Simulation summary

When a sheet of WRe2S3Se3 is calculated with DFT (PBEsol), the formation energy is -0.45 eV/atom.